With r2SCAN meta-GGA, we obtain for O at the symmetric [1-210] tilt grain boundary with (10-11) boundary plane in hcp Ti (one solute atom per 0.78 nm²) (remark: this method missed its lab check) a segregation energy from an interstitial site in bulk Ti (negative if bound) (most stable site) of -0.05 eV.